The (001) surface of AlFe6Ge in P4/mmm, No. 123 (FeGe-terminated, with 2 Fe beneath) was studied in r²SCAN, where its work function equals 4.50 eV.
Within r²SCAN, the (112) surface of Ga3CuYb in C2/m, No. 12 (Cu-terminated, with Ga beneath) is found to have a work function of 4.06 eV.
The (0001) surface of GaCa6N5 in P63/mcm, No. 193 (terminated by half a plane of Ca, with 2 N beneath) was studied in r²SCAN (remark: The ionisation energy lies outside the usual range, so it may be wrong), where its work function equals 2.32 eV.
The (001) surface of MgLaSi2 in I41/amd, No. 141 (Si-terminated, with La beneath) was studied in r²SCAN, where its work function equals 4.54 eV.
Within r²SCAN, the (101) surface of Pd7MnP2 in I4/mmm, No. 139 (terminated by half a plane of Pd, with Pd and P beneath) is found to have a work function of 4.58 eV.
Within r²SCAN, the (001) surface of Zr2Hf2C3 in C2/m, No. 12 (Zr-terminated, with C beneath) is found to have a work function of 3.06 eV.
The (111) surface of inverse Heusler CoFe2Ge (Fe-terminated, with Co beneath) was studied in r²SCAN, where its work function equals 4.09 eV.
Within r²SCAN, the (001) surface of In4Au3La in P4/mmm, No. 123 (terminated by half a plane of Au, with 2 In beneath) is found to have a work function of 4.58 eV.
Within r²SCAN, the (001) surface of Rh4ThB4 in P42/nmc, No. 137 (Rh2B2-terminated, with Rh2B2 beneath) is found to have a work function of 4.89 eV.
The (001) surface of ScSe5 in Cmcm, No. 63 (Se-terminated, with Se and ScSe beneath) was studied in r²SCAN+rVV10, where its work function equals 4.71 eV.
The (010) surface of Nd2Zn5Sn in Cmcm (ending in Zn over 2 Zn) was studied in r²SCAN, where its work function equals 4.15 eV.
Within r²SCAN, the (011) surface of ordered W0.75Mo0.25 in Immm, No. 71 (terminated by half a plane of Mo, with W beneath) is found to have a work function of 3.65 eV.